1. orthorhombic perovskite lanthanum yttrium oxide, (110)-oriented surface: DFT-r2SCAN surface energy per unit area 1.3 J m⁻²
2. ordered BeTe0.5Se0.5 [Cmmm, orthorhombic], (001)-oriented surface: r2SCAN+rVV10 surface energy per unit area 0.5 J m⁻²
3. ordered Ga0.2Al0.8N [R3m, rhombohedral], (0001)-oriented surface: r2SCAN+rVV10 (remark: may be polar) surface energy per unit area 3.6 J m⁻²
4. Ti2TaMnCo4 [P4/mmm, tetragonal], (101)-oriented surface: DFT-r2SCAN surface energy per unit area 2.7 J m⁻²
5. Ba3SiO [Pnma, orthorhombic], (100)-oriented surface: DFT-r2SCAN surface energy per unit area 0.5 J m⁻²
6. Y2CdGa3Ge [P21/m], (001) surface, another cut: DFT-r2SCAN surface energy per unit area 0.8 J m⁻²
7. BePtBr6 [Cm], (13-1) surface: DFT-r2SCAN surface energy per unit area 0.1 J m⁻²
8. NiIrGe2 [P21/m], (10-1) surface, no spin: r2SCAN+rVV10 surface energy per unit area 1.9 J m⁻²
9. LiSnN [P63mc, hexagonal], (10-10)-oriented surface: r2SCAN+rVV10 surface energy per unit area 0.8 J m⁻²
10. Rb2BeSe2 [Ibam, orthorhombic], (101)-oriented surface: r2SCAN+rVV10 surface energy per unit area 0.3 J m⁻²
11. HgAl2SiO6 [P21/c, monoclinic], (010)-oriented surface: DFT-r2SCAN surface energy per unit area 0.9 J m⁻²
12. CaRu2Ge2 [I4/mmm, tetragonal], (001)-oriented surface, terminated at a different atomic plane: DFT-r2SCAN surface energy per unit area 1.2 J m⁻²